- CaCu3Ni4O12 in Im-3: r2SCAN+U site moments (Cu) 0.10 μB, site moments (Ni) 1.02 μB, site moments (O) -0.12 μB
- Ni2Pd6Cu in Fmmm: DFT-r2SCAN site moments (Ni) 1.16 μB, site moments (Cu) 0.06 μB
- Pu7PBr12 in R-3: r2SCAN+U site moments (P) -0.15 μB
- TiV3O9 in Cc: r2SCAN+U site moments (Ti) 0.04 μB
- Na2FeU2(C2O4)6·4H2O in P-1: r2SCAN+U site moments (Fe) 3.54 μB, site moments (U) 1.74 μB
- Hf4Fe2In5 in P2/m: DFT-r2SCAN site moments (Fe) 1.49 μB
- C6H8FeN10O2S2 in C2/c: r2SCAN+rVV10 site moments (Fe) 3.63 μB
- HfMnRh2 in P4/mmm: DFT-r2SCAN site moments (Hf) -0.08 μB, site moments (Mn) 4.07 μB, site moments (Rh) 0.40 μB
- NaPtO3 in R-3: DFT-r2SCAN site moments (Pt) 0.32 μB, site moments (O) 0.18 μB
- MgMn2Ga2 in P4/mbm: DFT-r2SCAN site moments (Mg) -0.12 μB, site moments (Mn) 3.51 μB, site moments (Ga) -0.11 μB
- Cs4Tl2O in R-3m: DFT-r2SCAN site moments (Tl) 0.09 μB
- ordered Rb0.5Na0.5CuF3 in P4/mmm: DFT-r2SCAN site moments (Cu) 0.77 μB